Formula; Space group; Functional; Computed E_gap [eV]
Rb3LaCe2Se6; C2/m; HSE06; 3.02
AgBi2SbTe4; P2/m; HSE06; 0.00
NaAlGeSe3; P2_1/m; HSE06; 1.59
barium sulfate (BaSO4); Cmcm; HSE06; 7.47
K3Y2PuO6; C2/m; HSE06; 2.84
TlZnRhF6; Imma; HSE06; 3.63
Sn2VI6; C2/m; r2SCAN+U+rVV10; 1.95
NiAlON; P4/nmm; HSE06; 0.00
VNi2Pt; I4/mmm; r2SCAN; 0.00
Ni3Te4Se2; C2/m; HSE06; 0.00
C7H8S; P2_1/c; r2SCAN+rVV10; 3.87
CH8CuN2O5P2; C2/c; HSE06; 4.04
PbMnSn2Cl8; P-1; HSE06; 3.79
Ba2GaSnS5; Cmc2_1; HSE06; 0.00
Sr2TiRuO6; Fm-3m; HSE06; 0.34
Ag2PdSnF8; P-1; r2SCAN; 1.33